Calculations on the nearest metal to an H on metal at an O vacancy holding one H (charge -1; with two electrons trapped on metals) in amorphous mixed oxide of indium, gallium and zinc in the atomic proportions 3:2:1 with LAK on r2SCAN geometries (remark: such values missed their lab check; a learned potential made the glass; most sites may ionize in a larger cell; some sites include a lasting rearrangement of the glass; most sites are probably less stable than at charge +1) yield a ⁶⁷Zn nuclear quadrupole coupling constant C_Q (mean absolute value, 4 sites with Zn in that position) of 17.3 MHz, a minimum magnitude of the ⁶⁷Zn quadrupolar coupling constant C_Q over 4 sites where that atom is Zn of 7.8 MHz, a ⁶⁷Zn C_Q magnitude (max of 4 Zn sites) of 30.1 MHz, a 1σ variation over 4 Zn sites in the unsigned ⁶⁷Zn NMR quadrupolar coupling C_Q of 9.5 MHz, a ⁷¹Ga nuclear quadrupole coupling constant C_Q (mean absolute value, 15 sites with Ga in that position) of 21.7 MHz and a smallest magnitude of the ⁷¹Ga quadrupole coupling constant C_Q over 15 sites where the metal is Ga of 10.1 MHz.
With LAK on r2SCAN geometries, we obtain for the nearest metal to an H on metal at interstitial H (charge -1) in amorphous oxide of Ga and Zn in the atomic ratio 1:1 (remark: such values missed their lab check; a learned potential made the glass; some sites aren't minima in HSE06; some sites include a lasting rearrangement of the glass; most sites probably have a lower form) a ⁶⁷Zn nuclear quadrupole coupling constant C_Q (mean absolute value, 25 sites with Zn in that position) of 23.4 MHz, a minimum magnitude of the ⁶⁷Zn quadrupolar coupling constant C_Q over 25 sites where that atom is Zn of 13.1 MHz, a ⁶⁷Zn C_Q magnitude (max of 25 Zn sites) of 35.7 MHz, a 1σ variation over 25 Zn sites in the unsigned ⁶⁷Zn NMR quadrupolar coupling C_Q of 6.0 MHz, a mean magnitude of the nuclear quadrupole coupling constant C_Q of ⁶⁷Zn over the 17 sites bonded to 3 O and 1 H of 24.1 MHz and a mean magnitude of the nuclear quadrupole coupling constant C_Q of ⁶⁷Zn over the 8 sites bonded to 4 O and 1 H of 21.8 MHz.
With LAK on r2SCAN geometries, we obtain for the metal atom (of those within 4 Å) whose 1s level changes most at interstitial H (charge +1) in amorphous mixed oxide of indium, gallium and zinc in the atomic proportions 1:3:6 (remark: such values missed their lab check; a learned potential made the glass; some sites aren't minima in HSE06; some sites include a lasting rearrangement of the glass) a size of the quadrupole coupling C_Q of ⁶⁷Zn, mean over the 3 sites where it's bonded to 5 O of 15.5 MHz.
Calculations on the nearest metal to an H on metal at an O vacancy holding one H (charge -1; with two electrons trapped on metals) in amorphous mixed oxide of indium, gallium and zinc in the atomic proportions 2:1:3 with LAK on r2SCAN geometries (remark: such values missed their lab check; a learned potential made the glass; most sites may ionize in a larger cell; some sites aren't minima in HSE06; some sites include a lasting rearrangement of the glass; most sites are probably less stable than at charge +1) yield a ⁶⁷Zn nuclear quadrupole coupling constant C_Q (mean absolute value, 11 sites with Zn in that position) of 23.9 MHz, a minimum magnitude of the ⁶⁷Zn quadrupolar coupling constant C_Q over 11 sites where that atom is Zn of 9.9 MHz, a ⁶⁷Zn C_Q magnitude (max of 11 Zn sites) of 38.5 MHz, a 1σ variation over 11 Zn sites in the unsigned ⁶⁷Zn NMR quadrupolar coupling C_Q of 8.3 MHz, a mean magnitude of the nuclear quadrupole coupling constant C_Q of ⁶⁷Zn over the 8 sites bonded to 3 O and 1 H of 24.1 MHz and a mean magnitude of the nuclear quadrupole coupling constant C_Q of ⁶⁷Zn over the 3 sites bonded to 4 O and 1 H of 23.6 MHz.
Calculations on the nearest metal to an H on metal at interstitial H (charge -1) in amorphous oxide of In and Zn in the atomic ratio 2:1 with r2SCAN meta-GGA (remark: such values missed their lab check; a learned potential made the glass; some sites may ionize in a larger cell; some sites include a lasting rearrangement of the glass; most sites probably have a lower form) yield a ⁶⁷Zn nuclear quadrupole coupling constant C_Q (mean absolute value, 16 sites with Zn in that position) of 18.9 MHz, a minimum magnitude of the ⁶⁷Zn quadrupolar coupling constant C_Q over 16 sites where that atom is Zn of 9.1 MHz, a ⁶⁷Zn C_Q magnitude (max of 16 Zn sites) of 27.1 MHz, a 1σ variation over 16 Zn sites in the unsigned ⁶⁷Zn NMR quadrupolar coupling C_Q of 4.4 MHz, a mean magnitude of the nuclear quadrupole coupling constant C_Q of ⁶⁷Zn over the 11 sites bonded to 3 O and 1 H of 19.5 MHz and a mean magnitude of the nuclear quadrupole coupling constant C_Q of ⁶⁷Zn over the 4 sites bonded to 4 O and 1 H of 17.1 MHz.
With r2SCAN meta-GGA, we obtain for a metal with a share of the trapped electrons at interstitial H (charge -1; with two electrons trapped on metals) in amorphous oxide of Ga and Zn in the atomic ratio 1:5 (remark: such values missed their lab check; a learned potential made the glass; most sites may ionize in a larger cell; most sites include a lasting rearrangement of the glass; most sites are probably less stable than at charge +1) a ⁶⁷Zn nuclear quadrupole coupling constant C_Q (mean absolute value, 42 sites with Zn in that position) of 24.6 MHz, a minimum magnitude of the ⁶⁷Zn quadrupolar coupling constant C_Q over 42 sites where that atom is Zn of 5.8 MHz, a ⁶⁷Zn C_Q magnitude (max of 42 Zn sites) of 42.4 MHz, a 1σ variation over 42 Zn sites in the unsigned ⁶⁷Zn NMR quadrupolar coupling C_Q of 9.7 MHz, a size of the quadrupole coupling C_Q of ⁶⁷Zn, mean over the 9 sites where it's bonded to 2 O of 38.7 MHz and a size of the quadrupole coupling C_Q of ⁶⁷Zn, mean over the 33 sites where it's bonded to 3 O of 20.8 MHz.
With r2SCAN meta-GGA, we obtain for the nearest metal to an H on metal at an O vacancy holding two H (charge 0) in amorphous mixed oxide of indium, gallium and zinc in the atomic proportions 1:1:2 (remark: such values missed their lab check; a learned potential made the glass; some sites include a lasting rearrangement of the glass) a ⁶⁷Zn nuclear quadrupole coupling constant C_Q (mean absolute value, 7 sites with Zn in that position) of 19.6 MHz, a minimum magnitude of the ⁶⁷Zn quadrupolar coupling constant C_Q over 7 sites where that atom is Zn of 12.6 MHz, a ⁶⁷Zn C_Q magnitude (max of 7 Zn sites) of 33.4 MHz and a 1σ variation over 7 Zn sites in the unsigned ⁶⁷Zn NMR quadrupolar coupling C_Q of 7.3 MHz.
With LAK on r2SCAN geometries, we obtain for the nearest metal to an H on metal at interstitial H (charge -1) in amorphous oxide of In and Zn in the atomic ratio 1:5 (remark: such values missed their lab check; a learned potential made the glass; some sites aren't minima in HSE06; some sites include a lasting rearrangement of the glass; most sites probably have a lower form) a ⁶⁷Zn nuclear quadrupole coupling constant C_Q (mean absolute value, 22 sites with Zn in that position) of 19.9 MHz, a minimum magnitude of the ⁶⁷Zn quadrupolar coupling constant C_Q over 22 sites where that atom is Zn of 8.1 MHz, a ⁶⁷Zn C_Q magnitude (max of 22 Zn sites) of 31.3 MHz, a 1σ variation over 22 Zn sites in the unsigned ⁶⁷Zn NMR quadrupolar coupling C_Q of 6.9 MHz, a mean magnitude of the nuclear quadrupole coupling constant C_Q of ⁶⁷Zn over the 19 sites bonded to 3 O and 1 H of 19.0 MHz and a mean magnitude of the nuclear quadrupole coupling constant C_Q of ⁶⁷Zn over the 3 sites bonded to 4 O and 1 H of 25.8 MHz.
Calculations on a metal with a share of the trapped electrons at an O vacancy holding one H (charge -1; with two electrons trapped on metals) in amorphous InGaZnO4 with LAK on r2SCAN geometries (remark: such values missed their lab check; a learned potential made the glass; some sites may ionize in a larger cell; some sites include a lasting rearrangement of the glass; most sites are probably less stable than at charge +1) yield a size of the quadrupole coupling C_Q of ⁶⁷Zn, mean over the 5 sites where it's bonded to 4 O of 13.9 MHz.